DFT results

fluorite-type In₂Au, r²SCAN geometry
functional: r²SCAN + spin-orbit coupling
product ρλ of resistivity and mean free path (constant mean free path): 11.5 ×10⁻¹⁶ Ω m²

orthorhombic Ga [Cmcm]
functional: GGA-PBEsol
remark: not checked against measurements; the lattice has imaginary phonons at 295 K in one or more functionals
product ρλ of resistivity and mean free path (constant mean free path, along a): 7.64 ×10⁻¹⁶ Ω m²
product ρλ of resistivity and mean free path (constant mean free path, along b): 7.73 ×10⁻¹⁶ Ω m²
product ρλ of resistivity and mean free path (constant mean free path, along c): 5.53 ×10⁻¹⁶ Ω m²
product ρλ of resistivity and mean free path (constant mean free path, averaged over directions): 6.80 ×10⁻¹⁶ Ω m²

hexagonal BiAgCa [P6₃/mmc], r²SCAN geometry
functional: r²SCAN + spin-orbit coupling
remark: without dispersion, so weakly bound layers or chains may lie too far apart; its Fermi surface is small, so slight doping could change this greatly
product ρλ of resistivity and mean free path (constant mean free path, along a): 127 ×10⁻¹⁶ Ω m²
product ρλ of resistivity and mean free path (constant mean free path, along c): 432 ×10⁻¹⁶ Ω m²
product ρλ of resistivity and mean free path (constant mean free path, from the conductivity's mean over directions): 166 ×10⁻¹⁶ Ω m²

Sr2Pt2In [C2/c], r2SCAN structure, axes b < c < a
functional: LAK
product ρλ of resistivity and mean free path (constant mean free path, from the conductivity's mean over directions): 41.9 ×10⁻¹⁶ Ω m²